First-principles data

r2SCAN+rVV10 run on hydroxylated monoclinic HfO2(-111) with 2.3 terminal OH, 2.3 bridging OH and 2.3 H2O per nm², reaction O-H* + Ti(OiPr)4 → O-Ti(OiPr)3* + iPrOH (first ligand exchange), A = 1.31 nm² per surface cell finished: d(H–O) at the TS (bond formed) = 1.25 Å, d(Ti–O) at the TS (bond formed) = 2.01 Å, transition-state interatomic distance of the O–H bond broken in the reaction = 1.18 Å, transition-state interatomic distance of the Ti–O bond broken in the reaction = 2.01 Å, lower bound on the magnitude of the imaginary frequency at the transition state = 572 1/cm
r2SCAN+rVV10 run on β-Si3N4(0001) with 6.0 NH2 and 6.0 NH per nm², reaction N-H* + Ti(OMe)4 → N-Ti(OMe)3* + MeOH (first ligand exchange), 1.50 nm² cell finished: TS bond length of the new H-O bond = 1.19 Å, TS bond length of the new Ti-N bond = 2.06 Å, saddle-point distance R(N···H) of the bond broken in the reaction = 1.31 Å, saddle-point distance R(Ti···O) of the bond broken in the reaction = 2.21 Å, transition-state ν_imag (lower bound) = 920 1/cm
r2SCAN+rVV10 run on α-cristobalite SiO2(101) surface with a single-silanol density of 4.9 nm⁻², reaction O-V(NMe2)3* + H2O + H2O → O-V(NMe2)2(OH)* + HNMe2 + H2O (co-reactant's ligand exchange; following O-H* + V(NMe2)4 → O-V(NMe2)3* + HNMe2; the grafted V is bonded to one O of the surface), A = 1.63 nm² per surface cell (remark: the reference surface isn't in its lowest form; the reference surface relaxed to a lower form) finished: d(H–O) at the TS (bond formed) = 1.47 Å, d(H–N) at the TS (bond formed) = 1.36 Å, d(V–O) at the TS (bond formed) = 2.16 Å, R(O-H) in the transition-state geometry, shorter of the two bonds broken = 1.04 Å, R(O-H) in the transition-state geometry, longer of the two bonds broken = 1.15 Å, transition-state interatomic distance of the V–N bond broken in the reaction = 2.04 Å
r2SCAN+rVV10 run on β-phase Ga2O3(010) surface after hydroxylation, with areal densities of 5.8 nm⁻² for terminal OH and 5.8 nm⁻² for bridging OH, reaction OH* + H2S → SH* + H2O (surface group's replacement), A = 1.37 nm² per surface cell finished: d(H–O) at the TS (bond formed) = 1.34 Å, d(Ga–S) at the TS (bond formed) = 2.58 Å, transition-state interatomic distance of the S–H bond broken in the reaction = 1.55 Å, transition-state interatomic distance of the Ga–O bond broken in the reaction = 2.01 Å, lower bound on the magnitude of the imaginary frequency at the transition state = 731 1/cm
r2SCAN+rVV10 run on hydroxylated rutile SnO2(110), with 4.7 terminal OH and 4.7 bridging OH per nm², reaction O-H* + O-Sn(OMe)3* → (O)2Sn(OMe)2* + MeOH (later ligand exchange; following O-H* + Sn(OMe)4 → O-Sn(OMe)3* + MeOH; the grafted Sn is bonded to one O and one OH of the surface), 1.29 nm² cell (remark: sensitive to the slab's thickness; the starting surface has a lower form) finished: d(H–O) at the TS (bond formed) = 1.21 Å, transition-state interatomic distance of the O–H bond broken in the reaction = 1.24 Å, transition-state interatomic distance of the Sn–O bond broken in the reaction = 2.13 Å, lower bound on the magnitude of the imaginary frequency at the transition state = 976 1/cm